A15 GeTa3, neutral C_i center, 32-atom cell
functional: r2SCAN
density of states N(E) averaged over approximately EF ± 0.4 eV: 0.644 states/eV per atom

Ga2Al2BiAs3 (Fmm2)
functional: PBE
remark: doubtful: it includes the strain energy of another functional's geometry
enthalpy of formation: -0.3 eV atom⁻¹